compound  space group  case  functional  result  experimental value
Ir-Ni-Cu-Al compound IrNiCuAl  F$\bar{4}$3m  -  PBEsol  second-order elastic constant C$_{44}$ 128.9 GPa; ν (Hill average) 0.358  -
Na2LiAgAu2C6  C2  -  r²SCAN  mean electronic dielectric constant ε$_{∞}$ 4.046; static refractive index n(0) averaged over directions 2.012  -
Mg-Cu-Zn compound MgCuZn$_{2}$  I$\bar{4}$m2  fixed MgAgZn$_{2}$ cell  WC  D(E) averaged from about 0.2 eV below to about 0.2 eV above E$_{F}$ 0.275 states/eV per atom; mean carrier speed at the Fermi energy 10.34 10⁵ m/s  -
CsGaSe$_{2}$ (cesium gallium selenide)  C2  -  PBEsol  formation energy per atom -0.95 eV per atom  -
Sr$_{2}$N$_{2}$F  C2/c  -  vdW-DF3-opt2  formation energy per atom -1.71 eV per atom  -
Ag$_{2}$CdGeS$_{4}$  I$\bar{4}$  -  HSE06  unit cell dimension a 5.819 Å; cell parameter along the c axis 11.02 Å; density 4.709 g/cm³; mean nearest-neighbour distance 2.357 Å; minimum first-shell coordination distance d$_{min}$ of Ag 2.553 Å; longest Ag bond length in the first coordination shell 2.609 Å  Ag2CdGeS4 (orthorhombic): density = 4.8334 g/cm³ (calculated from X-ray cell)
wurtzite beryllium monosulfide  -  under biaxial strain of -0.75% in the (11$\bar{2}$0) plane  LDA  strain energy 1.255 meV per atom; ⟨σ$_{∥}$⟩ (tension positive) -1.750 GPa  -
alpha-trimagnesium diantimonide  -  +0.5% [0001] uniaxial strain  PBE0  calculated bandgap energy 1.20 eV  unstrained Mg3Sb2 (α, P-3m1): band gap = 0.82 eV (298 K)